DFT results

| Crystal | System | Method | Remark | Result |
|---|---|---|---|---|
| clean Rh(111) | band of the antisymmetric C-H stretch of CH3 bonded to O (2 modes per cell) at the reacting site before the step OMe* + H* → MeOH (earlier: MeOH dissociates at a bond to H), A_cell = 1.0 nm² | r²SCAN+rVV10 | - | mean length of the stretching bonds 1.093 Å; Cartesian force constant between the bond's two atoms (along the bond) 29.8 eV/Å² |
| α-cristobalite SiO2(101) with 4.9 single silanols per nm² | band of the Hf-O stretch of O bonded to Hf and Si (mixed with the Si-O stretch of O bonded to Hf and Si; one mode per cell) at the reacting site after the step Hf-O-H* + SiH3(NiPr2) → Hf-O-SiH3* + HNiPr2 (earlier: HfCl4 binds at O-H and loses Cl as HCl, then H2O replaces the grafted group's Cl with OH, releasing HCl (three times)), 1.6 nm² cell | rev-vdW-DF2 | the product may have lower forms | mean length of the stretching bonds 1.933 Å |